DFT results

NaCl-type aluminium arsenide(001) surface, 10.5 Å thick film; LDA (VWN); electronic DOS in a window of about ±0.2 eV centered on the Fermi energy: 0.399 states/eV per atom
CaLaCd2 [Fm-3m], neutral Ca-on-La antisite, 32-atom cell, from the pure elements; WC (remark: doubtful: it includes the strain energy of another functional's geometry); formation energy E_f: 0.08 eV